Calculated properties

Au1 Co1 Cu1 Sn3 (P-3m1) / SG4 / density of electronic states g(E) within roughly 0.4 eV on either side of the Fermi level 0.524 states/eV per atom
Mo4 Se10 Ta1 (P1), at 1.5 GPa / r2SCAN+D3(BJ) / density of electronic states g(E) within roughly 0.4 eV on either side of the Fermi level 0.321 states/eV per atom